## α-cristobalite SiO2(101) with 4.9 single silanols per nm², one impact of a neutral 50 eV Ar atom, incident along the normal, on a line that passes 0.60 Å from H 0.1 Å above the top and 1.31 Å from O 0.3 Å below the top, slab at 0 K
r2SCAN molecular dynamics results
remark: one trajectory, not a mean
distance of closest approach between the projectile and any H atom: 1.37 Å
distance of closest approach between the projectile and any O atom: 1.75 Å
distance of closest approach between the projectile and any Si atom: 1.70 Å